CsVCl3 (P63/mmc, No. 194)
functional: r2SCAN+U+rVV10 and HSE06
maximum polar LO phonon wavenumber: 324 1/cm

C2H4CuN8O2 (P-1, No. 2)
functional: r2SCAN+rVV10 and HSE06
maximum polar LO phonon wavenumber: 3378 1/cm

Bi2ZnPtO6 (P21/c)
functional: r2SCAN meta-GGA
maximum polar LO phonon wavenumber: 607 1/cm

MgFeCrO4 (Imma, No. 74)
functional: r2SCAN+U and HSE06
maximum polar LO phonon wavenumber: 707 1/cm